Calculated properties

| compound | symmetry | functional | resistivity times mean free path along worst axis [×10⁻¹⁶ Ω m²] |
|---|---|---|---|
| SrCu3 | Pmmn | r²SCAN | 34.8 |